{"formula": "clean Ge(100)-p(2×2) buckled-dimer surface after addition of 4.7 HF per nm²", "case": "recoil ejection of F from the surface, primary knock-on atom F in the topmost position, 1 F–Ge bond to the slab, directed along the normal toward vacuum, 1.28 nm² cell, 0 K", "xc": "r²SCAN+rVV10 on r²SCAN geometries", "remark": "the same calculation in r2SCAN missed its lab check on differences between elements' cohesive energies", "unrelaxed removal energy of neutral F (all atoms fixed) [eV]": 5.23}
{"formula": "rearranged form of fluorinated monoclinic HfO2(-111), with F, then modified (O replaced by 2 F: 0.8 per nm²)", "case": "recoil ejection of HfF3 from the surface, kick along the outward normal to the group HfF3 as a whole, which has 3 Hf-F bonds to the surface and whose Hf lies 1.07 Å below the highest atom, 1.31 nm² cell at 0 K", "xc": "HSE06 on r²SCAN geometries", "remark": "not checked against measurements", "energy cost of removing a neutral HfF3 group with both fragment and surface held rigid [eV]": 9.51}
{"formula": "rearranged form of amorphous Al2O3 with OH, then modified (added HCl: 3.6 per nm²)", "case": "recoil ejection of Cl from the surface, kick along the outward normal to the Cl atom, which has no covalent bonds to the surface and is outermost, 1.11 nm² cell at 0 K", "xc": "RPBE on r²SCAN geometries", "remark": "not checked against measurements; it's an ion on the surface but leaves neutral, so this includes moving an electron; a learned potential made the glass", "unrelaxed removal energy of neutral Cl (all atoms fixed) [eV]": 5.10}
{"formula": "initially bare Al(111), then modified (added H: 4.8 per nm²)", "case": "recoil ejection of AlH from the surface, kick along the outward normal to the group AlH as a whole, which has 3 Al-Al and 2 Al-H bonds to the surface and whose Al lies 1.49 Å below the highest atom, 0.83 nm² cell at 0 K", "xc": "RPBE on r²SCAN geometries", "remark": "the same calculation in r2SCAN missed its lab check on differences between elements' cohesive energies", "energy cost of removing a neutral AlH group with both fragment and surface held rigid [eV]": 3.21}
{"formula": "hydroxylated MgO(111), with 13.1 bridging OH per nm²", "case": "recoil ejection of OH from the surface, outward momentum normal to the surface imparted to the entire OH moiety, attached via 3 O–Mg bonds with its O lying 0.96 Å beneath the topmost atom, 0.91 nm² simulation cell, 0 K", "xc": "r²SCAN+rVV10 on r²SCAN geometries", "remark": "not checked against measurements", "energy cost of removing a neutral OH group with both fragment and surface held rigid [eV]": 6.08}
{"formula": "AlN(0001) with NH2 on three in four of the top Al atoms and NH3 on the rest", "case": "recoil ejection of Al(NH2) from the surface, outward momentum normal to the surface imparted to the entire Al(NH2) moiety, attached via 3 Al–N bonds with its Al lying 2.42 Å beneath the topmost atom, 1.00 nm² simulation cell, 0 K", "xc": "r²SCAN+rVV10 on r²SCAN geometries", "remark": "not checked against measurements", "energy cost of removing a neutral Al(NH2) group with both fragment and surface held rigid [eV]": 10.09}
{"formula": "monolayer of MoS2, then modified (added H: 1.4 per nm²)", "case": "recoil ejection of SH from the surface, kick along the outward normal to the group SH as a whole, which has 3 S-Mo bonds to the surface and whose S lies 1.06 Å below the highest atom, 1.40 nm² cell at 0 K", "xc": "r²SCAN+rVV10 on r²SCAN geometries", "remark": "not checked against measurements", "energy cost of removing a neutral SH group with both fragment and surface held rigid [eV]": 3.26}
{"formula": "α-quartz SiO2(0001) with 9.7 geminal silanols per nm², then modified (added HF: 0.7 per nm²)", "case": "recoil ejection of SiF(OH) from the surface, kick along the outward normal to the group SiF(OH) as a whole, which has 2 Si-O bonds to the surface and whose Si lies 3.17 Å below the highest atom, 1.44 nm² cell at 0 K", "xc": "r²SCAN+rVV10 on r²SCAN geometries", "remark": "not checked against measurements", "energy cost of removing a neutral SiF(OH) group with both fragment and surface held rigid [eV]": 11.44}
{"formula": "Cl/Mo(100) at a coverage of 5.1 atoms/nm²", "case": "recoil ejection of Cl from the surface, T = 0 K, cell area A = 0.79 nm², outward recoil ⊥ surface, outermost Cl bound to 2 substrate Mo atoms", "xc": "PBEsol on r²SCAN geometries", "remark": "the same calculation in r2SCAN missed its lab check on differences between elements' cohesive energies", "unrelaxed removal energy of neutral Cl (all atoms fixed) [eV]": 4.83}
{"formula": "H/Si(110) (initially one H atop each surface Si) with 3.2 × 10¹⁴ cm⁻² of added HCl", "case": "recoil ejection of H from the surface, H atom 0.97 Å below the topmost atom, with 1 H-Si bond to the surface, recoil along the outward surface normal, 1.25 nm² cell, 0 K", "xc": "HSE06 on r²SCAN geometries", "remark": "the same calculation in r2SCAN missed its lab check on differences between elements' cohesive energies", "unrelaxed removal energy of neutral H (all atoms fixed) [eV]": 3.71}
{"formula": "clean TiN(100) after substituting O for N at 5.6 nm⁻²", "case": "recoil ejection of TiO2 from the surface, whole-group outward normal kick of TiO2 (shared ligands counted), surface bonds 3 Ti-N + 8 O-Ti, Ti depth 0.27 Å below the highest atom, 0.71 nm² cell at 0 K", "xc": "r²SCAN+rVV10 on r²SCAN geometries", "remark": "not checked against measurements", "energy cost of removing a neutral TiO2 group with both fragment and surface held rigid [eV]": 17.00}
{"formula": "a-Si3N4 with NH2 and NH (reconstructed) + 6.9 HF nm⁻²", "case": "recoil ejection of SiF2(NH2)(NH3) from the surface, kick along the outward normal to the group fragment of 1 Si, 2 F, 2 N and 5 H as a whole, which has 1 Si-N bond to the surface and whose Si lies 1.24 Å below the highest atom, 1.16 nm² cell at 0 K", "xc": "PBEsol on r²SCAN geometries", "remark": "not checked against measurements; a learned potential made the glass", "frozen-atom removal energy (to take neutral fragment of 1 Si, 2 F, 2 N and 5 H far away with every atom frozen) [eV]": 5.95}
{"formula": "Si0.5Ge0.5(100)(2×1) with one H at each end of every dimer, after taking up 3.3 × 10¹⁴ HF/cm²", "case": "recoil ejection of H from the surface, H atom 1.79 Å below the topmost atom, with 1 H-Ge bond to the surface, recoil along the outward surface normal, 1.22 nm² cell, 0 K", "xc": "r2SCAN", "remark": "not checked against measurements", "unrelaxed removal energy of neutral H (all atoms fixed) [eV]": 3.19}
{"formula": "hydroxylated monoclinic ZrO2(-111), 4.5 bridging OH groups per square nanometre", "case": "recoil ejection of Zr from the surface, T = 0 K, cell area A = 1.33 nm², outward recoil ⊥ surface, Zr bound to 6 substrate O atoms, height −2.05 Å relative to the topmost atom", "xc": "HSE06 on r²SCAN geometries", "remark": "not checked against measurements; the free atom's calculated spin isn't the real one's", "unrelaxed removal energy of neutral Zr (all atoms fixed) [eV]": 23.75}
{"formula": "rearranged amorphous InGaZnO4 with OH, then modified by adding 0.9 HCl per nm²", "case": "recoil ejection of Cl from the surface, primary knock-on atom Cl in the topmost position, 1 Cl–In bond to the slab, directed along the normal toward vacuum, 1.16 nm² cell, 0 K", "xc": "PBEsol on r²SCAN geometries", "remark": "not checked against measurements; a learned potential made the glass", "unrelaxed removal energy of neutral Cl (all atoms fixed) [eV]": 4.18}
{"formula": "Br/Cu(110) at a coverage of 1.4 atoms/nm²", "case": "recoil ejection of Br from the surface, T = 0 K, cell area A = 0.72 nm², outward recoil ⊥ surface, outermost Br bound to 2 substrate Cu atoms", "xc": "r2SCAN", "remark": "this method missed its lab check on differences between elements' cohesive energies", "unrelaxed removal energy of neutral Br (all atoms fixed) [eV]": 3.44}